ωB97M-V/C-PCM//B3LYP-D4 run on H3PO4-induced B–O bond rupture in aqueous solution for the borosilicate glass model B(OH)2-OSi(OH)3, 3 extra explicit H2O, [etchant] = 1 M, associative pathway (remark: this method missed its lab check) finished: Gibbs energy of activation at 25 °C taken as the largest increase from the reactants or any preceding minimum = 47.0 kJ/mol, log₁₀(k_TST/s⁻¹) per bond (25 °C, [etchant] = 1 M) = 4.6
r²SCAN+rVV10 run on Ti(0001) with a terrace Cl coverage of 3.4 nm⁻², etch step *TiCl + *Cl → TiCl2(g) (the Ti is an adatom, and takes Cl from the terrace), A = 1.19 nm² per surface cell (remark: not checked against measurements; r2SCAN+rVV10's magnetism here may be an artefact) finished: reaction barrier = 0.18 eV, reverse activation barrier relative to the adsorbed products = 0.18 eV
transition-state theory on PBE0-D3(BJ) run on gas-phase reaction Ca(OEt)2 → Ca(OH)(OEt) + C2H4 (remark: not checked against measurements) finished: decadic logarithm of k∞ in s⁻¹ at a temperature of 200 °C = -15.3, decadic logarithm of k∞ in s⁻¹ at a temperature of 300 °C = -10.3, decadic logarithm of k∞ in s⁻¹ at a temperature of 400 °C = -6.8
transition-state theory on optB88-vdW//r²SCAN+rVV10 run on bare (0001) face of ruthenium, tetrakis(dimethylamido)hafnium adsorbed on a full inhibitor layer of methoxytrimethylsilane (bound by SiMe3(OMe) → SiC4H11O* + ½ H2; 2.5 per nm²), slab cell with a surface area of 1.57 nm² (remark: not checked against measurements; with estimated vibrations) finished: log10(k_des/s⁻¹) for molecular desorption at 150 °C = 9.8, log10(k_des/s⁻¹) for molecular desorption at 250 °C = 11.6, log10(k_des/s⁻¹) for molecular desorption at 350 °C = 12.8